DFT results

ωB97M-V/SMD//B3LYP-D4 run on first transition state in the aqueous oxidation of the Ge-Si bond of GeH2-Si on an edge of a ten-atom cage cut from silicon and capped with H, as on a (100) face, with Si elsewhere (a cluster model of SiGe) by peracetic acid, 3 further explicit waters, etchant at 1 mol/L, multistep oxidation; at this point: Si-O forms finished: Ge-Si WBO (bond to leaving group) = 0.95, IAO charge on the central Ge atom = 0.07 e, IAO partial charge of the leaving silicon atom = 0.28 e